Calculations on ZrNb2Al [P4/mmm] with r²SCAN yield a resistivity at 300 K of 48 μΩ cm. With PBEsol, we obtain for LaAg5F8 [I-4m2] a formation energy of -1.8 eV/atom. Calculations on Sr2MgCd3In2Sn2 [No. 5] with r²SCAN yield a density of states within about 0.4 eV of the Fermi level of 0.237 states/eV per atom, a shear modulus (Hill average) of 26.45 GPa, a Young's modulus (Hill average) of 66.26 GPa, a highest zone-centre vibration of the computed cell of 221.8 cm⁻¹, an energy of mixing from SrMg2InSn and SrCd2InSn in the I4mm structure of -5.638 meV/atom and a Poisson's ratio (Hill average) of 0.252. Calculations on YPtAuAg [No. 119] with HSE06 yield a volume of 19 Å³/atom. With r²SCAN, we obtain for LaCoH6 [R-3m] (-1.5% biaxial strain in the (0001) plane, other dimensions held) (remark: without LO-TO splitting) a highest zone-center phonon of 1993 cm-1. Calculations on TiGe2O6 [P-31m] (on the lattice of ZrGe2O6) with LDA (VWN) yield a theoretical smallest direct gap of 2.076 eV. With PBEsol, we obtain for La3P2S [Immm] a density of states within about 0.2 eV of the Fermi level of 0.291 states/eV per atom, a shear modulus (Hill average) of 47.28 GPa, a Young's modulus (Hill average) of 119.1 GPa, a Poisson's ratio (Hill average) of 0.259, a longitudinal speed of sound in a polycrystal of 5.171 km/s and a transverse speed of sound in a polycrystal of 2.948 km/s. With SCAN, we obtain for Mg2Ge2P3Sb [C2] (remark: doubtful: it includes the strain energy of another functional's geometry) a formation energy of -0.3 eV/atom. With PBEsol, we obtain for Ga6PAs5 [No. 156] (remark: doubtful) a mean lattice thermal conductivity at 300 K of 26.95 W/(m K), a lattice thermal conductivity across the c axis at 300 K of 30.05 W/(m K), a lattice thermal conductivity along the c axis at 300 K of 20.74 W/(m K) and a mean lattice thermal conductivity at 300 K with a single isotope of each element of 27.39 W/(m K). With r²SCAN, we obtain for SrHfO3 [R-3] (-1% biaxial strain in the (0001) plane) an energy relative to the unstrained cell of 2.823 meV/atom and a mean in-plane stress, positive in tension of -3.085 GPa. Calculations on Ca4N2ClI [R-3m] (+2.4% biaxial strain in the (11-20) plane) with PBEsol yield an energy relative to the unstrained cell of 8.726 meV/atom and a mean in-plane stress, positive in tension of 2.762 GPa. With BEEF-vdW, we obtain for Ta6NiPt [Pm-3] a bulk modulus of 213 GPa.